Relaxed structures from a DFT study of these cases:
- bulk wurtzite Al0.67Sc0.33N; ordered alloy with zigzag chains of the rarer cation, stress-free
- bulk rock-salt TiN; stress-free
- a shorted capacitor of wurtzite Al0.67Sc0.33N (0001) between Ti-ended TiN(111) electrodes; 8 cation planes thick, ordered alloy with zigzag chains of the rarer cation, rock-salt TiN strained to fit the film, abrupt single-domain model

They can include metastable forms, forms that only their symmetry keeps from distorting, and reference structures, such as a clean host or a free molecule. Many lattices were held, and may come from another functional. Learned potentials proposed many of the starting structures, and made any amorphous part.

A periodic stack of film and electrode (32 Al, 73 N, 16 Sc and 32 Ti atoms), relaxed in r2SCAN+rVV10 with its third lattice vector free:
153
Lattice="5.6364 0 0 0 9.8101 0 0.2 -4.8943 30.1708" pbc="T T T"
Al 2.786 8.149 -0.002
N 2.973 1.848 1.792
N 0.154 3.057 1.792
N 0.132 6.731 1.82
N 2.953 7.981 1.832
N 5.499 -0.006 2.137
N 2.681 4.907 2.123
Sc 1.986 0.015 2.32
Sc 4.8 4.889 2.317
Al 4.713 1.692 2.5
Al 1.897 3.214 2.496
Al 1.886 6.592 2.508
Al 4.707 8.114 2.513
N 1.808 3.101 4.35
N 4.626 1.8 4.353
N 1.806 6.7 4.361
N 4.625 8.006 4.365
N 2.072 0 4.477
N 4.89 4.899 4.474
Sc 5.612 -0.002 4.837
Sc 2.794 4.901 4.839
Al 2.854 1.668 4.975
Al 0.037 3.232 4.974
Al 0.033 6.568 4.977
Al 2.85 8.138 4.975
N 2.925 1.773 6.843
N 0.107 3.126 6.842
N 0.102 6.672 6.845
N 2.92 8.034 6.844
N 5.516 -0.003 6.985
N 2.698 4.902 6.986
Sc 1.954 -0.001 7.395
Al 4.71 1.67 7.45
Sc 4.773 4.899 7.397
Al 1.889 6.575 7.448
Al 4.707 8.133 7.448
Al 1.892 3.229 7.451
N 4.635 1.77 9.327
N 1.817 3.128 9.327
N 1.816 6.676 9.325
N 4.634 8.033 9.325
N 2.038 -0.001 9.522
N 4.856 4.9 9.522
Sc 5.591 -0.004 9.904
Al 2.854 1.68 9.949
Al 5.672 3.218 9.949
Sc 2.773 4.903 9.903
Al 5.671 6.584 9.944
Al 2.852 8.125 9.945
N 2.929 -1.783 11.817
N 2.933 1.779 11.822
N 0.116 3.119 11.821
N 0.111 6.681 11.814
N 5.519 -0.005 12.042
N 2.701 4.903 12.038
Al 4.704 -1.698 12.45
Sc 1.982 -0.002 12.39
Sc 4.8 4.9 12.389
Al 1.884 6.594 12.449
Al 4.707 1.687 12.456
Al 1.889 3.213 12.457
N 4.62 -1.808 14.315
N 4.626 1.793 14.326
N 1.808 3.109 14.326
N 1.798 6.703 14.315
N 2.062 0.003 14.536
N 4.88 4.897 14.529
Sc 5.583 -0.012 14.828
Sc 2.769 4.912 14.833
Al 2.855 -1.692 14.959
Al 2.86 1.689 14.967
Al 5.677 3.216 14.969
Al 5.672 6.585 14.968
N 2.924 -1.808 16.831
N 5.741 6.7 16.847
N 5.451 -0.018 16.914
N 2.937 1.812 16.853
N 0.117 3.094 16.854
N 2.638 4.92 16.918
Sc 1.923 -0.007 17.377
Al 4.719 1.635 17.438
Al 1.899 3.269 17.442
Sc 4.736 4.902 17.415
Al 4.698 -1.67 17.462
Al 1.886 6.57 17.465
Ti 4.8 -0.046 19.938
Ti 3.331 2.422 19.939
Ti 0.528 2.478 19.954
Ti 1.998 4.911 19.971
Ti 0.518 -2.468 20.058
Ti 3.358 -2.448 20.084
Ti 1.948 -0.069 20.152
Ti 4.755 4.931 20.198
N 3.384 0.752 21.148
N 0.532 0.805 21.167
N 1.968 3.277 21.178
N 4.742 3.252 21.19
N 0.57 5.768 21.248
N 1.939 -1.659 21.309
N 4.772 -1.632 21.288
N 3.348 5.725 21.322
Ti 4.729 1.587 22.335
Ti 2.007 1.601 22.352
Ti 0.563 4.143 22.384
Ti 1.956 -3.266 22.554
Ti 4.774 -3.256 22.561
Ti 0.536 -0.794 22.559
Ti 3.371 -0.833 22.556
Ti 3.363 4.053 22.581
N 0.549 2.437 23.214
N 0.544 -2.451 23.865
N 3.359 -2.455 23.871
N 1.937 0.039 23.856
N 4.786 0.044 23.855
N 3.364 2.45 23.86
N 1.937 4.861 23.853
N 4.788 4.862 23.869
N 0.532 2.452 24.512
Ti 3.358 0.846 25.132
Ti 1.946 -1.645 25.158
Ti 4.769 -1.638 25.166
Ti 0.546 5.694 25.16
Ti 3.354 5.723 25.167
Ti 0.532 0.742 25.348
Ti 1.999 3.321 25.358
Ti 4.713 3.303 25.368
N 1.964 -3.276 26.428
N 4.763 -3.269 26.395
N 3.359 -0.787 26.391
N 0.526 -0.885 26.479
N 1.958 1.624 26.494
N 4.767 1.618 26.539
N 0.541 4.144 26.513
N 3.346 4.133 26.578
Ti 0.543 -2.487 27.606
Ti 3.369 -2.391 27.606
Ti 1.954 -0.03 27.636
Ti 4.767 -0.02 27.726
Ti 3.349 2.408 27.715
Ti 0.561 2.525 27.702
Ti 4.764 4.954 27.669
Ti 1.958 4.933 27.751
N 4.752 -3.112 29.285
N 1.93 -1.783 29.26
N 1.927 1.805 29.338
N 4.733 3.127 29.311
N 5.008 -0.002 29.913
N 2.184 4.921 29.938
Al 3.004 -3.222 30.112
Al 5.819 -1.671 30.115
Sc 2.937 0.001 30.138
Sc 5.75 -4.889 30.164
Al 5.812 1.663 30.15
